At the DFT-PBEsol level, migration of Mo atoms through the bulk iridium lattice (remark: the same calculation in r2SCAN missed its lab check) shows a migration barrier of the pair of substitutional Mo and a vacancy on Ir sites of 3.12 eV.